Simulation summary

- ZrPd4Zn3 in R-3m: r2SCAN meta-GGA interband imaginary permittivity ε″ at 3 eV 14, interband imaginary permittivity ε″ at 5 eV 6.7